Within r²SCAN, an O atom (bonded to 1 Ga and 3 Zn; 3.28 Å from the defect) at an O vacancy (charge +2; the missing O was bonded to 2 In and 1 Ga; nearest metals In at 2.1 Å, In at 2.5 Å, Ga at 2.6 Å, Ga at 3.2 Å and Zn at 3.6 Å) in underdense amorphous InGaZnO4 of density 5.53 g/cm³ (remark: not checked against measurements; a learned potential made the glass; includes a lasting rearrangement of the glass; without the cell's charged background, about 0.2 eV higher per unit of positive charge; with the core hole its sign may differ) is found to have an initial-state O 1s core-level binding energy shift relative to the O average in the defect-free film of -0.51 eV and an initial-state contribution to the O 1s binding energy shift, referenced to the same atom with no defect present of 0.14 eV.

The reaction O-H* + MoCp2H2 → O-MoH(C5H5)2* + H2 (MoCp2H2 = bis(cyclopentadienyl)dihydridomolybdenum) at a full inhibitor layer of bis(dimethylamino)dimethylsilane (bound by SiMe2(NMe2)2 + H* → SiC4H12N* + C2H7N; 2.1 per nm²) on amorphous SiO2 with 4.1 OH per nm² (1.45 nm² cell) was studied in HSE06-D3(BJ)//r2SCAN+rVV10 (remark: not checked against measurements; one patch of a glass that a learned potential made; the separated products may be too high; the slab has a lower form), where its net reaction energy with reactants and products at infinite separation equals 0.61 eV.

A surface Ru atom (bonded to 9 Ru, and to C of the adsorbate; level with the adsorbate-free surface's top heavy atom; one of 4 alike) beside reacted Cr(CO)6 (split into C4CrO4 (on Ru) and 2 × CO (on Ru)) on clean (0001) surface of ruthenium (coverage 0.99 per nm²) was studied in r2SCAN on r2SCAN+rVV10 geometries (remark: other products may be lower), where its atoms-in-molecules (AIM) charge on Ru in the ground state equals 0.09 e, its Bader charge of Ru with the core hole (hole charge included) equals -0.21 e and its range (max − min) of Ru 3d5/2 shifts over like atoms in the initial-state approximation equals 0.07 eV.